First-principles data

Q: What does r2SCAN meta-GGA give for Ge_Si substitutional impurity at the NiSi2(111)∥Si(111) interface, type-A orientation (1.95×10¹⁴/cm²) (remark: an idealized interface; this method failed its lab check)?
A: The segregation energy relative to bulk silicon is -0.01 eV, the bulk-to-interface segregation energy ΔE_seg (NiSi2 bulk reference) is -0.48 eV, the dopant energy difference (NiSi2 interior minus Si interior) is 0.47 eV and the ΔΦBn (doped − undoped) is -0.01 eV.

Q: What does r2SCAN meta-GGA give for Y in place of Ti at the interface of C49-TiSi2(131) on Si(111) (0.65×10¹⁴ per cm²) (remark: an idealized interface; this method failed its lab check)?
A: The interface segregation energy relative to bulk C49-TiSi2 is -1.67 eV and the ΔΦBn (doped − undoped) is -0.04 eV.

Task: estimate the r2SCAN meta-GGA result for the Ga-for-Al or Ga-for-In substitution at the heterointerface of In0.5Al0.5As on (001)-oriented InP (0.72×10¹⁴/cm²).
Answer: bulk-to-interface segregation energy ΔE_seg (InP bulk reference) -0.03 eV, bulk-to-interface segregation energy ΔE_seg (In0.5Al0.5As bulk reference) -0.10 eV and shift in band alignment of In0.5Al0.5As with respect to InP 0.00 eV

Task: estimate the r2SCAN meta-GGA result for interfacial H interstitial, MoSi2(110) on Si(111) (1.95×10¹⁴/cm²) (remark: the contact is strongly strained; an idealized interface; this method failed its lab check).
Answer: segregation energy relative to bulk silicon -1.58 eV, bulk-to-interface segregation energy ΔE_seg (MoSi2 bulk reference) -1.32 eV and dopant energy difference (MoSi2 interior minus Si interior) -0.27 eV

Q: What does HSE06 hybrid DFT give for Pb in place of Ge or Si at the interface of Si0.5Ge0.5 on Ge(001) (1.55×10¹⁴ per cm²) (remark: the alloy is an ordered stand-in)?
A: The segregation energy relative to bulk germanium is -0.02 eV, the bulk-to-interface segregation energy ΔE_seg (Si0.5Ge0.5 bulk reference) is -0.04 eV, the dopant energy difference (Si0.5Ge0.5 interior minus Ge interior) is 0.02 eV and the shift in band alignment of Si0.5Ge0.5 with respect to germanium is 0.00 eV.

Task: estimate the r2SCAN meta-GGA result for NiGe(010)/Ge(001) contact with C dopant atoms on interfacial Ge sites (0.78×10¹⁴/cm²) (remark: an idealized interface; this method failed its lab check).
Answer: segregation energy relative to bulk germanium -0.78 eV and bulk-to-interface segregation energy ΔE_seg (NiGe bulk reference) -1.07 eV

Q: What does r2SCAN meta-GGA give for NiGe(212)/Ge(001) contact with Al dopant atoms on interfacial Ge sites (0.78×10¹⁴/cm²) (remark: the contact is strongly strained; an idealized interface; this method failed its lab check)?
A: The segregation energy relative to bulk germanium is -0.88 eV and the bulk-to-interface segregation energy ΔE_seg (NiGe bulk reference) is -0.20 eV.

Q: What does HSE06 hybrid DFT give for ZrB2(0001) film on GaN(0001) substrate, Zn on the Ga site at the interface (2.85×10¹⁴/cm²) (remark: the reference site may not be converged; a lone dopant may differ; an idealized interface; the same calculation in r2SCAN failed its lab check on Si and Ge)?
A: The bulk-to-interface segregation energy ΔE_seg (GaN bulk reference) is -1.29 eV.

Q: What does r2SCAN meta-GGA give for NiSi(100)/Si(111) contact with Bi dopant atoms on interfacial Si sites (1.3×10¹⁴/cm²) (remark: the contact is strongly strained; the reference site may not be converged; an idealized interface; this method failed its lab check)?
A: The segregation energy relative to bulk silicon is -0.76 eV, the bulk-to-interface segregation energy ΔE_seg (NiSi bulk reference) is -1.52 eV and the dopant energy difference (NiSi interior minus Si interior) is 0.76 eV.

Task: estimate the r2SCAN meta-GGA result for Li as an interstitial at the interface of Ge on Si(110) (0.8×10¹⁴ per cm²).
Answer: segregation energy relative to bulk silicon -0.12 eV and segregation energy relative to bulk germanium 0.00 eV

Task: estimate the r2SCAN meta-GGA result for N-for-Ge/Si substitution at the NiSi0.5Ge0.5(010)/Si0.5Ge0.5(001) heterointerface (0.81×10¹⁴/cm²) (remark: another sort of site lies lower; an idealized interface; this method failed its lab check).
Answer: bulk-to-interface segregation energy ΔE_seg (Si0.5Ge0.5 bulk reference) -1.90 eV, bulk-to-interface segregation energy ΔE_seg (NiSi0.5Ge0.5 bulk reference) -2.67 eV and ΔΦBn (doped − undoped) -0.02 eV

Task: estimate the r2SCAN meta-GGA result for Na in an interfacial interstitial site of the Si0.5Ge0.5/Si(111) heterostructure (0.65×10¹⁴/cm²) (remark: the alloy is an ordered stand-in).
Answer: segregation energy relative to bulk silicon -0.25 eV and bulk-to-interface segregation energy ΔE_seg (Si0.5Ge0.5 bulk reference) -0.02 eV

Q: What does r2SCAN meta-GGA give for Mg_Ge or Mg_Si at the Ge/Si(001) interface (1.69×10¹⁴/cm²)?
A: The segregation energy relative to bulk silicon is -0.97 eV, the segregation energy relative to bulk germanium is 0.08 eV and the transfer energy from bulk Si to bulk Ge is -1.05 eV.

Task: estimate the HSE06 hybrid DFT result for an interstitial hydrogen atom at the interface of In0.25Ga0.75As grown on (001)-oriented GaAs (1.56×10¹⁴/cm²).
Answer: bulk-to-interface segregation energy ΔE_seg (GaAs bulk reference) -0.10 eV, bulk-to-interface segregation energy ΔE_seg (In0.25Ga0.75As bulk reference) 0.06 eV, partition energy in In0.25Ga0.75As relative to GaAs -0.16 eV and shift in band alignment of In0.25Ga0.75As with respect to GaAs -0.03 eV

Q: What does HSE06 hybrid DFT give for interstitial H at the TiC(111)/4H-SiC(0001) interface (3.05×10¹⁴/cm²) (remark: a nearly equal site gives another shift; the reference site may not be converged; a lone dopant may differ; an idealized interface; the same calculation in r2SCAN failed its lab check on Si and Ge)?
A: The segregation energy from bulk 4H-SiC is -2.90 eV, the bulk-to-interface segregation energy ΔE_seg (TiC bulk reference) is -0.66 eV and the energy of transferring the impurity from bulk 4H-SiC into bulk TiC is -2.24 eV.

Task: estimate the r2SCAN meta-GGA result for thallium substituted for germanium or silicon at the interface of Si0.75Ge0.25 grown on Si(001) (0.84×10¹⁴/cm²) (remark: the alloy is an ordered stand-in).
Answer: segregation energy relative to bulk silicon -0.10 eV and bulk-to-interface segregation energy ΔE_seg (Si0.75Ge0.25 bulk reference) 0.06 eV

Task: estimate the r2SCAN meta-GGA result for NiSi(101)/Si(111) contact with Te dopant atoms on interfacial Si sites (0.97×10¹⁴/cm²) (remark: an idealized interface; this method failed its lab check).
Answer: segregation energy relative to bulk silicon -2.30 eV, bulk-to-interface segregation energy ΔE_seg (NiSi bulk reference) -2.38 eV and ΔΦBn (doped − undoped) -0.06 eV

Q: What does r2SCAN meta-GGA give for Zn substituting for Si at the interface between GaP and the Si(001) substrate (1.69×10¹⁴/cm²)?
A: The segregation energy relative to bulk silicon is -0.85 eV.

Q: What does HSE06 hybrid DFT give for Y dopant on the interfacial Ti site of the TiSi(001)/Si(111) contact (1.95×10¹⁴/cm²) (remark: the contact is strongly strained; an idealized interface; the same calculation in r2SCAN failed its lab check)?
A: The bulk-to-interface segregation energy ΔE_seg (TiSi bulk reference) is -0.75 eV.

Q: What does r2SCAN meta-GGA give for interstitial hydrogen at a rough SiO2/Si(001) interface (1.69×10¹⁴/cm²) (remark: another sort of site lies lower; an idealized interface; this method failed its lab check)?
A: The segregation energy relative to bulk silicon is -0.71 eV and the dopant-induced potential step at the SiO2/Si interface (positive when SiO2 bands rise relative to Si) is 0.00 eV.

Task: estimate the HSE06 hybrid DFT result for Zn_Ga at the InAs/GaSb(001) interface (1.33×10¹⁴/cm²).
Answer: bulk-to-interface segregation energy ΔE_seg (GaSb bulk reference) -0.04 eV

Q: What does HSE06 hybrid DFT give for the Si-for-Al or Si-for-In substitution at the heterointerface of In0.5Al0.5As on (001)-oriented InP (1.43×10¹⁴/cm²)?
A: The bulk-to-interface segregation energy ΔE_seg (InP bulk reference) is -0.06 eV, the bulk-to-interface segregation energy ΔE_seg (In0.5Al0.5As bulk reference) is -0.22 eV and the partition energy in In0.5Al0.5As relative to InP is 0.16 eV.

Q: What does HSE06 hybrid DFT give for Cu as an interstitial at the interface of Al0.5Ga0.5As on GaAs(001) (1.56×10¹⁴ per cm²)?
A: The bulk-to-interface segregation energy ΔE_seg (GaAs bulk reference) is -0.21 eV, the bulk-to-interface segregation energy ΔE_seg (Al0.5Ga0.5As bulk reference) is 0.01 eV and the partition energy in Al0.5Ga0.5As relative to GaAs is -0.22 eV.

Task: estimate the HSE06 hybrid DFT result for F as an interstitial at the interface of Si0.5Ge0.5 on Ge(001) (1.55×10¹⁴ per cm²) (remark: the alloy is an ordered stand-in).
Answer: segregation energy relative to bulk germanium -0.28 eV, bulk-to-interface segregation energy ΔE_seg (Si0.5Ge0.5 bulk reference) -0.10 eV and dopant energy difference (Si0.5Ge0.5 interior minus Ge interior) -0.18 eV